First-principles data

ordered Sr$_{0.25}$Ca$_{0.75}$Cu (P3m1), Pd at the Cu position (site 2 of 4), 1 in 16
functional: r2SCAN
lattice parameter a: 4.186 angstrom
unit-cell edge length c: 14.71 angstrom
doped-site bond distance d$_{avg}$, averaged over the 3 nearest neighbours: 2.494 angstrom
ΔV/V (per-atom volumes): 0.489 %

SiSTe (P$\bar{1}$), Al at the Si position, 1 in 12
functional: rev-vdW-DF2
lattice parameter a: 6.700 angstrom
b-axis length: 7.200 angstrom
unit-cell edge length c: 7.720 angstrom
doped-site bond distance d$_{avg}$, averaged over the 2 nearest neighbours: 2.271 angstrom
ΔV/V (per-atom volumes): -1.398 %